Calculated properties

Within scalar-relativistic r²SCAN, an isolated system of one neutral neon atom and one neutral cobalt atom (different orbitals for different spins, lowest state found) (remark: spin-contaminated, so the true ground state's may differ) is found to have an excess of α over β electrons at an interatomic distance of 1.4 Å of 1.
Within scalar-relativistic ωB97M-V, an isolated pair of neutral Mn and Sb atoms (lowest electronic state found, spin-unrestricted) (remark: unlike r2SCAN's) is found to have an excess of α over β electrons at an interatomic distance of 0.3 Å of 2, an excess of α over β electrons at an interatomic distance of 0.6 Å of 0.00, an excess of α over β electrons at an interatomic distance of 1.3 Å of 2, an excess of α over β electrons at an interatomic distance of 1.6 Å of 2 and an excess of α over β electrons at an interatomic distance of 1.8 Å of 2.
an isolated pair of neutral V and Nb atoms (lowest electronic state found, spin-unrestricted) was studied in scalar-relativistic Hartree-Fock (remark: unlike r2SCAN's), where its excess of α over β electrons at an interatomic distance of 0.7 Å equals 2, its excess of α over β electrons at an interatomic distance of 0.8 Å equals 2, its excess of α over β electrons at an interatomic distance of 1.3 Å equals 2, its excess of α over β electrons at an interatomic distance of 1.4 Å equals 2, its excess of α over β electrons at an interatomic distance of 1.5 Å equals 0.00 and its excess of α over β electrons at an interatomic distance of 1.6 Å equals 0.00.
Within scalar-relativistic MP2, an isolated system of one neutral nickel atom and one neutral rhenium atom (different orbitals for different spins, lowest state found) (remark: unlike r2SCAN's) is found to have an excess of α over β electrons at an interatomic distance of 1.4 Å of 3, an excess of α over β electrons at an interatomic distance of 1.5 Å of 3 and an excess of α over β electrons at an interatomic distance of 1.6 Å of 3.
an isolated system of one neutral argon atom and one neutral tantalum atom (different orbitals for different spins, lowest state found) was studied in scalar-relativistic PBE0 (remark: unlike r2SCAN's), where its excess of α over β electrons at an interatomic distance of 2.2 Å equals 3.
an isolated system of one neutral strontium atom and one neutral indium atom (different orbitals for different spins, lowest state found) was studied in scalar-relativistic CCSD(T) (remark: unlike r2SCAN's), where its excess of α over β electrons at an interatomic distance of 0.4 Å equals 1, its excess of α over β electrons at an interatomic distance of 0.6 Å equals 3 and its excess of α over β electrons at an interatomic distance of 2.8 Å equals 1.
an isolated pair of neutral Cr and Ge atoms (lowest electronic state found, spin-unrestricted) was studied in scalar-relativistic r²SCAN (remark: spin-contaminated, so the true ground state's may differ), where its excess of α over β electrons at an interatomic distance of 1.6 Å equals 4, its excess of α over β electrons at an interatomic distance of 1.8 Å equals 4, its excess of α over β electrons at an interatomic distance of 2 Å equals 4 and its excess of α over β electrons at an interatomic distance of 2.2 Å equals 4.
Within scalar-relativistic Hartree-Fock, an isolated system of one neutral aluminum atom and one neutral palladium atom (different orbitals for different spins, lowest state found) (remark: unlike r2SCAN's) is found to have an excess of α over β electrons at an interatomic distance of 1 Å of 3.
an isolated system of one neutral fluorine atom and one neutral gallium atom (different orbitals for different spins, lowest state found) was studied in scalar-relativistic r²SCAN, where its excess of α over β electrons at an interatomic distance of 0.15 Å equals 2, its excess of α over β electrons at an interatomic distance of 0.2 Å equals 2, its excess of α over β electrons at an interatomic distance of 0.25 Å equals 2, its excess of α over β electrons at an interatomic distance of 0.3 Å equals 0.00, its excess of α over β electrons at an interatomic distance of 0.35 Å equals 0.00 and its excess of α over β electrons at an interatomic distance of 0.4 Å equals 0.00.
Within scalar-relativistic r²SCAN, an isolated system of one neutral yttrium atom and one neutral platinum atom (different orbitals for different spins, lowest state found) is found to have an excess of α over β electrons at an interatomic distance of 1.4 Å of 1, an excess of α over β electrons at an interatomic distance of 1.5 Å of 1, an excess of α over β electrons at an interatomic distance of 1.6 Å of 1, an excess of α over β electrons at an interatomic distance of 1.8 Å of 1 and an excess of α over β electrons at an interatomic distance of 2 Å of 1.
Within scalar-relativistic r²SCAN, an isolated system of one neutral bromine atom and one neutral xenon atom (different orbitals for different spins, lowest state found) is found to have an excess of α over β electrons at an interatomic distance of 1.3 Å of 1, an excess of α over β electrons at an interatomic distance of 1.4 Å of 1, an excess of α over β electrons at an interatomic distance of 1.5 Å of 1, an excess of α over β electrons at an interatomic distance of 1.6 Å of 1, an excess of α over β electrons at an interatomic distance of 1.8 Å of 1 and an excess of α over β electrons at an interatomic distance of 2 Å of 1.
an isolated system of one neutral selenium atom and one neutral iodine atom (different orbitals for different spins, lowest state found) was studied in scalar-relativistic r²SCAN, where its excess of α over β electrons at an interatomic distance of 0.3 Å equals 3, its excess of α over β electrons at an interatomic distance of 0.35 Å equals 3, its excess of α over β electrons at an interatomic distance of 0.4 Å equals 3, its excess of α over β electrons at an interatomic distance of 0.45 Å equals 3, its excess of α over β electrons at an interatomic distance of 0.5 Å equals 5 and its excess of α over β electrons at an interatomic distance of 0.6 Å equals 5.